First-principles data

LiBe3NOF8 [R3]
functional: r²SCAN+D3
rigidity modulus: 7 GPa
Young's modulus E: 17 GPa

TaOI2Br [C2/m]
functional: HSE06+D3
calculated band-gap energy: 1.98 eV

CaPt5 [P6/mmm]
functional: r2SCAN
ρ: 15.50 g cm⁻³
formation energy ΔEcp relative to the most competing phases: -27 meV atom⁻¹
cohesive energy of the solid: 5.67 eV/atom
density of states at the Fermi level: 0.52 per eV per atom

ZrIn2 [No. 141]
functional: r2SCAN
average volume per atom: 22.1 Å^3/atom

PdZn3 [No. 139], spin-orbit: if heavy
functional: phonons alone in r²SCAN, at 300 K
phonon contribution to the electrical resistivity at room temperature at the r2SCAN level, with any spin-orbit coupling (SOC) correction included: 8.72 μΩ-cm
electron MFP at room temperature (r²SCAN, incl. SOC correction if any): 13.6 nm

CdZn2BeTe4 [No. 115]
functional: r²SCAN+rVV10
average volume per atom: 28.2 Å^3/atom

Zr3RuC [No. 123]
functional: PBEsol
ρ: 7.77 g cm⁻³
formation energy ΔEcp relative to the most competing phases: 81 meV atom⁻¹
density of states at the Fermi level: 0.74 per eV per atom

Mn3GeAs4 (100) [No. 121]
functional: r2SCAN
work function Φ: 4.97 eV